Formula  Symmetry  Theory  Mean atomic volume [A^3/atom]
Hg₄S₂SeTe  Pmmm  DFT-r2SCAN  24
AlIn₂P₂Sb  Imm2  DFT-PBEsol  26